formula; case; method; Nb–Cl bond length [angstrom]; Nb–O(oxo) bond distance [angstrom]; min. bond length (Nb-OH) [angstrom]; longest Nb–OH bond length [angstrom]; Nb–OH2 bond length [angstrom]
aqueous [NbOCl(OH)3(H2O)]⁻ ion; distorted octahedral, S = 0; B3LYP-D4/C-PCM with no outer waters; 2.799; 1.742; 1.957; 1.979; 2.312